Task: estimate the LC-ωPBE-D3(BJ)/SMD//B3LYP-D4 with no outer waters result for the aqueous conversion of [Cu(C5H8NO2)(H2O)4]⁺ (octahedral, doublet, ligand bound by 1 amine N and 1 carboxyl O) to [Cu(C5H8NO2)(H2O)3]⁺ (square pyramidal, doublet, ligand bound by 1 amine N and 1 carboxyl O) (balanced by liquid water; ligand, in any protonation state: L-prolinate) (remark: not checked against measurements).
Answer: ΔG⦵ at 25 °C -6.2 kJ/mol